Formula  Space group  System  Method  Remark  Result
Pt5AgSi  P4/mmm  -  TASK  not checked against measurements  ρ₀λ product along a (constant mean free path approximation) 8.71 ×10⁻¹⁶ Ω m²; ρ₀λ product along c (constant mean free path approximation) 7.97 ×10⁻¹⁶ Ω m²; ρλ averaged over directions at constant λ 8.45 ×10⁻¹⁶ Ω m²
substitutional I at a site 2.2 Å below the Ti(0001) surface  -  -  rev-vdW-DF2  magnetic, but relaxed without spin  I height above the topmost atoms of the clean surface -2.27 Å; off-centre displacement of the iodine atom 0.11 Å; distance between I and the closest Ti atom 2.86 Å; Bader charge of the iodine atom -1.29 e; max. host atom displacement 0.17 Å
boron-containing Σ = 3 (111)[1-10] symmetrical tilt (coherent twin) boundary in face-centred cubic Cu  -  solute in interstitial positions, 1.51 per nm² of boundary area  DFT (r2SCAN)  the solute's site lies off the boundary plane  nearest-neighbour B–Cu spacing (minimum) 1.94 Å; Bader charge of the B solute -0.25 e; GB expansion along the plane normal, referenced to the clean GB 0.09 Å
amorphous SiO2 surface at a coverage of 4.1 OH per nm²  -  C atom (in a molecule with no bond to the surface; bonded to H, N and 2 C; one of 2 alike) of intact adsorbed SiH3(NiPr2), coverage = 0.69/nm2  PBEsol ΔSCF on r²SCAN+rVV10 geometries  its lab check passed, but had no case like this; one small patch, and a learned potential made the glass; the surface is metastable, as it has a lower form; at best metastable, as a reacted form is lower  carbon 1s ionisation energy referred to the adsorbate-free surface's vacuum level after calibration against a single measured line 291.52 eV